Calculated properties

Q: What does hybrid DFT (HSE06) give for the (v_Ga–As_Ga) defect complex in ZB gallium(III) arsenide (charge -2, spin 1/2, about Cs symmetry, nucleus: As with 3 Ga at 2.47 to 2.51 Å and 1 As at 2.54 Å, 4.19 Å from the atom with the most spin, mean of 2 alike) (remark: the isotropic part lacks core polarization; in a test radical the isotropic part was over 25% off the all-electron value)?
A: The isotropic part of the ⁷⁵As hyperfine interaction is 177 MHz and the ⁷⁵As anisotropic hyperfine constant b (A∥ = a + 2b) is 47.9 MHz.